Simulation summary

compound	symmetry	case	method	remark	result	observed
WS2	P63/mmc	-	DFT-PBE	-	electron band mass 0.50 m₀	-
InS	-	nanosheet, two layers, turned 180°, S over a hollow	PBE+D3	-	conduction band minimum below the vacuum level 4.7 eV	-
Al3Sn	I4/mmm	-	DFT (r2SCAN)	-	unit cell dimension a 4.205 Å; cell length c 8.474 Å; density ρ 4.426 g/cm3; average nearest-neighbor distance ⟨d_NN⟩ 2.973 Å; mean bond length at the Sn site for 12-fold coordination 2.981 Å	-
Sc2NbVSi4	Pm	1 + 1 superlattice	DFT-PBEsol	doubtful: it includes the strain energy of another functional's geometry	heat of formation -0.7 eV per atom	-
MoTe2	-	nanosheet, two layers, parallel, Te over Te	PBE+D3(BJ)	-	computed minimum direct band gap 1.171 eV	-
MnBi2Te4	-	nanosheet, two layers, parallel, Te over a deeper Te	r2SCAN+rVV10	-	conduction band minimum below the vacuum level 4.0 eV	-
SnSe2	-	sheet, two layers, turned 180°, Se over Se	DFT (LDA)	-	computed E_g 0.5 eV	-
YScIn2N4	Cm	-	DFT-PBEsol	doubtful: it includes the strain energy of another functional's geometry	heat of formation -1.1 eV per atom	-
AlInMnNi	P4mm	1 + 1 superlattice	DFT-PBE	-	density ρ 7.264 g/cm3; average nearest-neighbor distance ⟨d_NN⟩ 2.589 Å; unit cell dimension a 2.919 Å; cell length c 6.853 Å; mean bond length at the Al site for 13-fold coordination 2.717 Å; mean bond length at the In site for 13-fold coordination 2.885 Å	-
Al2AsP	P-4m2	2 + 2 superlattice	DFT-PBEsol	-	volume per atom 22 Å^3/atom	-
WNbMo2	Fm-3m	-	RPBE	-	N(E) within ~0.4 eV of E_F 0.502 states/eV per atom	-
HgGeSe2	-	nanosheet, two layers, turned 180°, Se over a hollow	DFT (r2SCAN)	doubtful	work function Φ 5.9 eV	-
PdAuSn4Bi4	C2	1 + 1 superlattice	MACE-MPA-0 (machine-learned potential)	-	K_0 26 GPa	-
cubic SrZrO3	Pm-3m	-	DFT (LDA)	doubtful: it includes the strain energy of another functional's geometry	heat of formation -3.6 eV per atom	SrZrO3 (Pnma): formation enthalpy -1767.3 kJ/mol (298 K)
Ag2AlInTe4	P2221	2 + 2 superlattice	MACE-MPA-0 (machine-learned potential)	-	Voigt–Reuss–Hill shear modulus 12.56 GPa; E_VRH 33.88 GPa; Poisson's ratio ν_H in the Hill approximation 0.348; polycrystalline P-wave velocity 3.162 km/s; transverse wave speed c_T in a polycrystalline solid 1.526 km/s; θ_D from the mean sound velocity 158.6 K	-
WSiC2	P63mc	-	MACE-MPA-0 (machine-learned potential)	-	K_0 191 GPa	-